Calculated properties

At the OFR2 level, Hf replacing Sc (Hf_Sc) (8-fold site) in Ge3 Sc5 (space group P6_3/mcm) (1 in 20) shows a density of states N(E) averaged over approximately EF ± 0.4 eV of 0.642 states/eV per atom.
According to OFR2, Zn substituting for Al in YIrAl4Si2 (space group P4/mmm) (1 in 16) has a density of states N(E) averaged over approximately EF ± 0.4 eV of 0.302 states/eV per atom.
According to PET-MAD-S 1.6+D3(BJ) (machine-learned potential), Al2 As1 Ga4 P5 (space group P1) has a cell volume per atom of 20.5 Å³/atom.
According to HISS, the (010) facet of Pt1 Sn2 (space group P2_1/c) (9.9 Å film) has a calculated band-gap energy of 0.00 eV.
According to DFT (PBEsol), the (010) facet of Ag1 Co1 La2 (space group P2_1/m) (4.5 Å film) (remark: doubtful) has a density of states N(E) averaged over approximately EF ± 0.2 eV of 0.643 states/eV per atom.
At the DFT-LDA level, C2 Ge2 Pb1 Si3 (space group Fmm2) shows a calculated band-gap energy of 0.00 eV.
According to HISS, the (010) facet of Ru1 Sc1 Ta2 (space group Immm) (4.5 Å film) has a density of states N(E) averaged over approximately EF ± 0.2 eV of 0.830 states/eV per atom.
According to DFT (PBEsol), the (010) facet of Pb4 Se5 Sr1 (space group Immm) (9.2 Å film) has a calculated band-gap energy of 0.98 eV.